When CaMnN2 (#194) ((11-20)-plane biaxial strain: +1%) is calculated with DFT-PBE, the (11-20) out-of-plane strain is -0.530 %.

We ran DFT-PBEsol on In2GaAlO6 (#187) ((11-20)-plane biaxial strain: +1%) and found that its (11-20) out-of-plane strain is -0.965 %.

We ran DFT-PBE on Li2CdMn3O8 (R-3m) (+3% biaxial strain in the (11-20) plane) and found that its (11-20) out-of-plane strain is -1.306 %.

We ran DFT (r2SCAN) on 19H-SiC (#156) ((11-20)-plane biaxial strain: +0.75%) and found that its (11-20) out-of-plane strain is -0.210 %.

When Ag9InSn2 (#187) ((11-20)-plane biaxial strain: +1.2%) is calculated with DFT-PBE, the (11-20) out-of-plane strain is -1.585 %.

We ran DFT-PBEsol on Ta4CN (#149) ((11-20)-plane biaxial strain: -1.6%) and found that its (11-20) out-of-plane strain is 1.357 %.

We ran DFT-PBE on quartz-type GaAsO4 ((11-20)-plane biaxial strain: +1.5%) and found that its (11-20) out-of-plane strain is -1.166 %.

When Zr2Al3C4 (P63/mmc) (+1% biaxial strain in the (11-20) plane) is calculated with DFT-PBE, the (11-20) out-of-plane strain is -0.482 %.

We ran DFT-PBEsol on MgS (#186) ((11-20)-plane biaxial strain: -1.5%) and found that its (11-20) out-of-plane strain is 1.727 %.

When Hf3Mo3C2N4 (P3m1) (+0.75% biaxial strain in the (11-20) plane) is calculated with DFT (LDA), the (11-20) out-of-plane strain is -0.531 %.

When NaMo3Se3 (#176) ((11-20)-plane biaxial strain: -1%) is calculated with DFT-PBE, the (11-20) out-of-plane strain is 0.989 %.

When ZnHfO3 (R3c) (+1% biaxial strain in the (11-20) plane) is calculated with DFT-PBE, the (11-20) out-of-plane strain is -0.787 %.